## alpha-magnesium dichloride
r2SCAN meta-GGA results
mean electron mass: 0.39 m_e

## LaAu2 (Imma)
r²SCAN+rVV10 results
energy of formation: -0.86 eV/atom